DFT results

Ni_4 on clean Si(100)-p(2×2) with buckled dimers, lowest-energy geometry found, no chemical reaction with the support by rev-vdW-DF2 (remark: the same calculation in r2SCAN+rVV10 missed its lab check; an atom lies within the surface; the lowest form lies wholly beneath the top layer; rests on an intact structure that is metastable against reacting with the surface; the program warned about an electronic state; the flat form may be barely stable, or a saddle; the flat form isn't level) => average binding energy per atom of the supported cluster, free-atom reference (positive = bound) 4.87 eV
Nb_5/GaN(10-10) (clean surface), lowest-energy geometry found, no chemical reaction with the support by GGA-PBEsol (remark: the same calculation in r2SCAN+rVV10 missed its lab check; a larger cell may hold a lower, longer shape; the program warned about an electronic state) => average binding energy per atom of the supported cluster, free-atom reference (positive = bound) 6.09 eV
Sn_6 on single-layer MoTe2, lowest-energy geometry found, no chemical reaction with the support by GGA-PBEsol (remark: the same calculation in r2SCAN+rVV10 missed its lab check; the program warned about an electronic state) => average binding energy per atom of the supported cluster, free-atom reference (positive = bound) 2.98 eV